Calculated properties

## AlP (F-43m), extrinsic stacking fault on (111)
HSE06 on r2SCAN geometries results
remark: not checked against measurements
planar fault energy: 15.9 mJ/m²

## amorphous mixed oxide of indium, gallium and zinc in the atomic proportions 3:1:1, O atom (bonded to 2 In and 1 Zn; 3.55 Å from the defect) at an O vacancy (charge +2; the missing O was bonded to 2 In and 1 Zn; nearest metals In at 2.6 Å, In at 2.6 Å, Zn at 2.9 Å, Ga at 3.1 Å and In at 3.5 Å)
HSE06 on r2SCAN geometries results
remark: such values missed their lab check; a learned potential made the glass; includes a lasting rearrangement of the glass
¹⁷O quadrupole coupling constant (C_Q): 5.32 MHz

## amorphous In-Ga oxide (In:Ga = 1:2), Ga atom (neighbours O at 1.81, 1.81 and 1.83 Å; nearest metal Ga at 2.76 Å; 2.3 Å from the defect) at an O vacancy (charge +1; the missing O was bonded to 4 Ga; nearest metals Ga at 1.9 Å, Ga at 2.3 Å, Ga at 2.3 Å, Ga at 2.4 Å and Ga at 3.2 Å)
LAK on r2SCAN geometries results
remark: not checked against measurements; a learned potential made the glass; the isotropic part lacks core polarization; this form is never the stable one in HSE06
isotropic average Tr(A)/3 of the ⁶⁹Ga hyperfine tensor: 61.0 MHz
principal ⁶⁹Ga hyperfine coupling constant of smallest magnitude: 23.0 MHz
principal ⁶⁹Ga hyperfine coupling constant of intermediate magnitude: 25.0 MHz
principal ⁶⁹Ga HFCC (largest in magnitude): 134 MHz

## gas-phase dissociative electron attachment e⁻ + InBr3(PMe3) → InBr2(PMe3)⁻ + Br
B2GP-PLYP-D3(BJ)//ωB97X-D3(BJ) results
remark: not checked against measurements
thermochemical threshold at 0 K: 0.91 eV

## amorphous HfO2 with 6.7 OH per 100 Å² of surface, tetrakis(dimethylamido)hafnium adsorbed on a full inhibitor layer of ethanol (bound by EtOH + OH* → C2H5O* + H2O; 5.9 per nm²), less one molecule per cell,, A = 1.19 nm² per cell
ωB97M-V//r2SCAN+rVV10 results
remark: not checked against measurements; one patch of a glass that a learned potential made
non-dissociative adsorption energy (negative if bound): -0.97 eV

## aqueous conversion of [PbF(H2O)3]⁺ (distorted seesaw, singlet) to [PbF(H2O)4]⁺ (square pyramidal, singlet), reaction balanced with liquid water
PBE0-D3(BJ)/SMD//B3LYP-D4 with no outer waters results
remark: not checked against measurements
ΔG⦵ at 25 °C: 9.4 kJ mol⁻¹

## gas-phase reaction HfI4 + Si(NH2)(OSiH3)3 → Hf(NHSi(OSiH3)3)I3 + HI, second reactant: a molecular model of an amino group on oxide; surface modeled: silicon oxynitride
PBE0-D3(BJ)//ωB97X-D3(BJ) results
remark: not checked against measurements; another of the model's groups binds in the highest saddle, which may lie too low
ΔH‡ (298 K, singlet path, vs. separated reactants): 12.1 kJ mol⁻¹

## PFO(ads) → PO(ads) + F(ads) on the Ru(0001) surface
RPBE//rev-vdW-DF2 results
transition-state energy relative to the adsorbed reactant: 0.79 eV

## the aqueous cleavage of the Ge-Si bond of Ge(SiH3)(OH)2-SiH3 (a cluster model of SiGe) by NH2O⁻, 3 further explicit waters, etchant at 1 mol/L, associative path
LC-ωPBE-D3(BJ)/SMD//B3LYP-D4 results
remark: this method missed its lab check; ωB97M-V's barriers for Ge and SiGe are far above those from measured etch rates
ΔG‡(25 °C, largest rise from reactants or any earlier minimum): 93.2 kJ mol⁻¹
common logarithm of the transition-state theory (TST) rate per bond per second in 1 molar etchant at 25 °C: -3.5

## amorphous TiO2 with 4.1 OH per nm², TiCl4 adsorbed, 1.46 nm² cell
transition-state theory on optB88-vdW//r2SCAN+rVV10 results
remark: not checked against measurements; one patch of a glass that a learned potential made; the adsorbed molecule has a nearly broken bond
activation energy of non-dissociative desorption at 250 °C (Arrhenius): 1.31 eV
log10 k_des (k_des in s⁻¹) for desorption of the intact molecule at 150 °C: 2.0
log10 k_des (k_des in s⁻¹) for desorption of the intact molecule at 250 °C: 5.0
log10 k_des (k_des in s⁻¹) for desorption of the intact molecule at 350 °C: 7.0
log10 k_des (k_des in s⁻¹) for desorption of the intact molecule at 450 °C: 8.4

## polycrystalline CsCl-type RhAl interconnect line with a 1 nm nonconducting liner, trench AR 2, 295 K, non-specular walls, grains one line-width long
r2SCAN + a Boltzmann-Landauer line model results
remark: not checked against measurements; some of the line model's inputs missed their lab checks; the comparison may favor copper; the grain boundaries' resistance may not be converged
resistance normalised to a Cu line with a 2 nm liner, 10 nm wide trench: 4.41
resistance normalised to a Cu line with a 2 nm liner, 20 nm wide trench: 5.39
resistance normalised to a Cu line with a 2 nm liner, 50 nm wide trench: 4.97

## an isolated pair of neutral Tl and Bi atoms, lowest electronic state found, relative to the separate atoms
scalar-relativistic r2SCAN results
remark: not checked against measurements
two-body interaction energy at 1 Å separation: 442.8 eV
two-body interaction energy at 1.1 Å separation: 283.1 eV

## *Mo(HF)(NH)F3 → *Mo(NH)F3 + *HF on β-Mo2N(001) (Mo/N-terminated)
rev-vdW-DF2 results
remark: this method puts whole depositions too far uphill
reaction energy at infinite separation of the adsorbed species: -0.11 eV

## the reaction CH2C(CH2)O* + O* → CH2C(CH)O* + OH* on Cu(111)
r2SCAN+rVV10//rev-vdW-DF2 results
remark: the same calculation in rev-vdW-DF2 missed its lab check
ΔE‡ from the separately adsorbed reactants: 1.29 eV

## gaseous Fe(NO)⁻, triplet, anion of: nitrosyliron
ωB97X-D3(BJ) results
d(Fe–N): 1.809 Å

## AlCl3 adsorbed on low-cristobalite SiO2(101) with a surface Si–H density of 4.9 nm⁻², 0.61 intact molecules per nm²
CCSD(T)-corrected RPA+rSE//r2SCAN+rVV10 results
remark: not checked against measurements; counts from the monomer, though the vapour can be largely dimers
binding energy to the surface (negative if bound): -0.90 eV

## the aqueous equilibrium [Pd(C2H3N3)(H2O)3]²⁺ ⇌ [Pd(C2H3N3)(OH)(H2O)2]⁺ + H⁺, ligand, in any protonation state: 1,2,4-triazole
LC-ωPBE-D3(BJ)/SMD//B3LYP-D4 with no outer waters and a literature proton hydration energy results
remark: the same calculation in ωB97M-V/SMD missed its lab check; the method's mean absolute error on like measurements is 4.1 log units
pK_a at 25 °C: 2.6

## wurtzite Ga0.75Sc0.25N with Al on 8.33% of the cation sites, stress-free, one quasi-random Ga32Sc12Al4N48 cell, single domain
hybrid DFT (HSE06) results
remark: not checked against measurements
piezoelectric stress constant e33: 1.54 C/m2
piezoelectric stress constant e31: -0.52 C/m2
piezoelectric stress constant e15: -0.26 C/m2
e31,f piezoelectric coefficient of a substrate-clamped film: -1.20 C/m2

## beta-Ga2O3, nickel at the gallium position, Ga site, CN = 6 (O), d_avg = 2.00 Å, M = 0 μB (q = +1), 1 μB (q = 0)
HISS results
remark: the host also self-traps holes; such values missed their lab check
vertical PL energy, valence band hole captured by the defect at q = 0: 0.11 eV
vertical optical transition energy for hole ionization at q = +1: 2.40 eV

## gaseous iPrCp, name: isopropylcyclopentadienyl radical
r2SCAN-D4//ωB97X-D3(BJ) results
remark: this method's mean absolute error is over its lab check's limit
adiabatic electron affinity: 1.62 eV

## TiSi (Pnma, #62), isolated [100] wire in vacuum, 0.76 nm in diameter,, 20 atoms per unit cell, composition Ti10Si10, T = 300 K, transport along the wire axis
PBEsol on rescaled r2SCAN geometries results
remark: not checked against measurements; functionals differ widely on its moments
ballistic conductance at E − EF = -0.2 eV: 0.921 G₀
ballistic conductance at E − EF = -0.1 eV: 1.03 G₀
ballistic conductance at E − EF = +0.1 eV: 1.78 G₀
ballistic conductance at E − EF = +0.2 eV: 2.46 G₀

## the gas-phase reaction Al(CH2CHCH2)Cl2 → Al(CH2CHCH)Cl + HCl
ωB97M-V//PBE0-D3(BJ) results
remark: not checked against measurements
molar enthalpy of reaction at 298 K: 239.2 kJ mol⁻¹

## reaction Co(iPr-amd)* → Co* + iPr-amd* on Si-terminated CoSi2(111), iPr-amd: N,N'-diisopropylacetamidinate
optB88-vdW//rev-vdW-DF2 results
remark: this method puts whole depositions too far uphill
reaction energy at infinite separation of the adsorbed species: 0.44 eV

## gas-phase dissociative ionization e⁻ + Hf(NEtMe)4 → Hf(NEtMe)3⁺ (rearranged) + NEtMe + 2 e⁻
ωB97M-V//ωB97X-D3(BJ) results
remark: not checked against measurements
thermochemical threshold at 0 K: 8.98 eV